Simulation summary

Q: What does SevenNet-l3i5+D3(BJ) (machine-learned potential) give for Ge<sub>2</sub>CO<sub>2</sub> [I-4m2] (ε<sub>biax</sub> = +0.5% in the (001) plane) (remark: doubtful: it relaxed to a cell whose proportions differ from the given one's by over 8%)?
A: The lowest optical phonon at the zone centre (negative if imaginary) is 145.0 cm⁻¹.

Task: estimate the PET-OMat-S (machine-learned potential) result for VGeSi [F222].
Answer: lowest optical phonon at the zone centre (negative if imaginary) 129.2 cm⁻¹

Task: estimate the PBE result for magnesium oxide [P6<sub>3</sub>mc].
Answer: lowest optical phonon at the zone centre (negative if imaginary) 80.85 cm⁻¹, mean electronic relative permittivity 3.015, long-wavelength refractive index (mean over directions) 1.736 and birefringence (extraordinary less ordinary index) 0.006
Experiment gives MgO (Fm-3m) an electronic permittivity of 2.95 (table mostly at 300 K) and a refractive index of 1.736 (visible spectrum).

Q: What does WC give for In2GaAlO6 [P-6m2]?
A: The lowest optical phonon at the zone centre (negative if imaginary) is 88.81 cm⁻¹.

Task: estimate the MACE-MPA-0 (machine-learned potential) result for RuIr [P4/mmm] (+0.75% shear, axes [001] and [110]).
Answer: lowest optical phonon at the zone centre (negative if imaginary) 131.3 cm⁻¹

Task: estimate the PET-OMAD-S (machine-learned potential) result for SbNb2PO10 [Pm].
Answer: lowest optical phonon at the zone centre (negative if imaginary) -223.0 cm⁻¹

Task: estimate the SevenNet-0 (machine-learned potential) result for LaBiLu<sub>2</sub>O<sub>6</sub> [P-3m1].
Answer: lowest optical phonon at the zone centre (negative if imaginary) -25.76 cm⁻¹

Q: What does PBE give for PbSrTi<sub>2</sub>O<sub>6</sub> [Pmm2]?
A: The lowest optical phonon at the zone centre (negative if imaginary) is 74.30 cm⁻¹.

Task: estimate the rVV10 result for tin monoxide [Pmn2<sub>1</sub>] (ε<sub>biax</sub> = -1% in the (010) plane).
Answer: lowest optical phonon at the zone centre (negative if imaginary) 93.26 cm⁻¹

Task: estimate the r2SCAN+rVV10 result for HfZrS<sub>2</sub>Se<sub>2</sub> [Pm].
Answer: lowest optical phonon at the zone centre (negative if imaginary) 64.90 cm⁻¹

Q: What does PBEsol give for D019 trititanium aluminide?
A: The lowest optical phonon at the zone centre (negative if imaginary) is 144.5 cm⁻¹.

Q: What does PET-OMAD-S (machine-learned potential) give for TaNbMo4P6 [Cm]?
A: The lowest optical phonon at the zone centre (negative if imaginary) is 140.6 cm⁻¹.

Task: estimate the rSCAN result for ordered Si<sub>0.5</sub>Ge<sub>0.5</sub> [Pmma] (ε<sub>biax</sub> = -1% in the (100) plane).
Answer: lowest optical phonon at the zone centre (negative if imaginary) 106.7 cm⁻¹

Q: What does SevenNet-l3i5 (machine-learned potential) give for Pb2ZrTiO6 [Amm2]?
A: The lowest optical phonon at the zone centre (negative if imaginary) is 21.02 cm⁻¹.

Q: What does revPBE give for Mn<sub>3</sub>AlC [Pm-3m]?
A: The lowest optical phonon at the zone centre (negative if imaginary) is 210.2 cm⁻¹.

Q: What does RPBE give for alpha-titanium [P6<sub>3</sub>/mmc]?
A: The lowest optical phonon at the zone centre (negative if imaginary) is 136.9 cm⁻¹.

Q: What does SevenNet-0 (machine-learned potential) give for HfSi<sub>3</sub>C<sub>4</sub> [P3m1]?
A: The lowest optical phonon at the zone centre (negative if imaginary) is 77.56 cm⁻¹.

Task: estimate the PET-OMat-S (machine-learned potential) result for ordered Mo<sub>0.5</sub>W<sub>0.5</sub> [P4/mmm].
Answer: lowest optical phonon at the zone centre (negative if imaginary) 74.05 cm⁻¹

Task: estimate the PBEsol result for ordered Ga<sub>0.75</sub>Al<sub>0.25</sub>N [P-43m] (uniaxial [111] strain of +1%, laterally clamped).
Answer: lowest optical phonon at the zone centre (negative if imaginary) 188.5 cm⁻¹, mean electronic relative permittivity 5.562, long-wavelength refractive index (mean over directions) 2.358 and birefringence (extraordinary less ordinary index) 0.014

Q: What does GFN1-xTB (tight binding) give for InGa<sub>6</sub>ScN<sub>8</sub> [P-42m]?
A: The lowest optical phonon at the zone centre (negative if imaginary) is 81.22 cm⁻¹.

Q: What does MACE-MPA-0 (machine-learned potential) give for lithium niobate [P4mm] (+3.38% shear, axes [001] and [110])?
A: The lowest optical phonon at the zone centre (negative if imaginary) is 185.5 cm⁻¹.

Q: What does PBE give for a 2D sheet of HfBiCl?
A: The lowest optical phonon at the zone centre (negative if imaginary) is 34.93 cm⁻¹.

Q: What does PET-MAD-S 1.6 (machine-learned potential) give for Sr<sub>2</sub>TlAsI<sub>2</sub> [P-6m2] (ε<sub>biax</sub> = +0.75% in the (0001) plane)?
A: The lowest optical phonon at the zone centre (negative if imaginary) is 33.24 cm⁻¹.

Q: What does MACE-MPA-0 (machine-learned potential) give for NaScNb2O6 [P4/mmm]?
A: The lowest optical phonon at the zone centre (negative if imaginary) is -274.4 cm⁻¹.

Task: estimate the PBEsol result for CsLiS [P63/mmc].
Answer: lowest optical phonon at the zone centre (negative if imaginary) 43.86 cm⁻¹, mean electronic relative permittivity 4.038, long-wavelength refractive index (mean over directions) 2.009 and birefringence (extraordinary less ordinary index) 0.139

Q: What does r2SCAN+SOC give for TaZn2 [Fd-3m]?
A: The lowest optical phonon at the zone centre (negative if imaginary) is 105.0 cm⁻¹.

Q: What does RPBE give for Ag<sub>2</sub>TaNbO<sub>6</sub> [R3]?
A: The lowest optical phonon at the zone centre (negative if imaginary) is 55.65 cm⁻¹.

Task: estimate the LDA result for ordered In<sub>0.75</sub>Ga<sub>0.25</sub>Sb [P-43m] (remark: doubtful).
Answer: lowest optical phonon at the zone centre (negative if imaginary) 38.96 cm⁻¹

Q: What does PET-MAD-S 1.6 (machine-learned potential) give for ordered Sn<sub>0.5</sub>Ge<sub>0.25</sub>Si<sub>0.25</sub> [R3m]?
A: The lowest optical phonon at the zone centre (negative if imaginary) is 47.10 cm⁻¹.

Task: estimate the PBEsol result for LaNi<sub>2</sub>Ge<sub>2</sub> [I4/mmm] (ε_[001] = +0.5%, uniaxial).
Answer: lowest optical phonon at the zone centre (negative if imaginary) 27.14 cm⁻¹

Task: estimate the bond-order (force field) result for ordered Cd<sub>0.5</sub>Zn<sub>0.5</sub>Te [P3m1] ((0001) biaxial strain, ε<sub>∥</sub> = +1.5%, ε<sub>⊥</sub> = 0).
Answer: lowest optical phonon at the zone centre (negative if imaginary) 62.04 cm⁻¹

Q: What does PBEsol give for beta-silver tetraiodomercurate (ε<sub>biax</sub> = +2.4% in the (001) plane)?
A: The lowest optical phonon at the zone centre (negative if imaginary) is 27.99 cm⁻¹.